Calculated properties

When Cu3PtNi (Imm2) is calculated with EAM (force field), the cell volume per atom is 12 Å³/atom.

We ran HSE06+D3 on Hf2Pt3SSe9 (Cm) and found that its cell volume per atom is 23 Å³/atom.

We ran r2SCAN on Ba2ZnAsBi (P21/m) ((010) biaxial strain, ε = -2%) and found that its cell volume per atom is 35 Å³/atom.

When UPt4B (P6/mmm) is calculated with MACE-MPA-0 (machine-learned potential), the cell volume per atom is 16 Å³/atom.

We ran optPBE-vdW on AgZrPd2 (P63/mmc) and found that its cell volume per atom is 18 Å³/atom.

We ran PBEsol on CoSn8 (P-62m) and found that its cell volume per atom is 24 Å³/atom.

We ran HSE06+D3(BJ) on BiI2 (C2/m) and found that its cell volume per atom is 38 Å³/atom.

When LaPtSbO6 (P312) (-0.8% biaxial strain in the (10-10) plane) is calculated with PBEsol, the cell volume per atom is 14 Å³/atom.